## CuPt-type In₀.₅Ga₀.₅As
PBEsol results
transverse speed of sound in a polycrystal: 2.430 km/s
elastic Debye temperature: 273.9 K

## BeY₃PS₄ (space group P4̄3m), (001) plane strained biaxially by -4.5%
GW (G0W0@PBE) results
computed smallest direct gap: 2.329 eV

## Cu2NCl (space group P42)
PBE results
density: 4.345 g/cm³
mean distance to the nearest neighbour: 1.907 Å
lattice constant a: 7.112 Å
lattice constant c: 5.336 Å
mean distance from the Cu site to its first shell of neighbours: 1.822 Å

## Sn₂C (space group P3̄m1)
PET-OMAD-S (machine-learned potential) results
volume: 22.2 Å³ per atom